Calculated properties

| formula | symmetry | functional | unscreened Drude plasma energy [eV] | minimum unscreened plasma energy over polarizations [eV] | ħω of the lowest plasmon [eV] | energy width of the transparent range above the plasmon [eV] | localised surface plasmon Q factor (−ε_1/ε_2) for 633 nm light | percentage of solar radiation absorbed by an opaque slab [%] |
|---|---|---|---|---|---|---|---|---|
| CsNaN4 | I41/amd | r2SCAN meta-GGA | 1.93 | 1.02 | 2.28 | 5.13 | 3.2 | 46 |